DFT results

r2SCAN gives monoclinic Ta3W2Ru5 in P2/m (under biaxial strain of +2% in the (001) plane) a density of states within about 0.2 eV of the Fermi level of 0.547 states/eV per atom.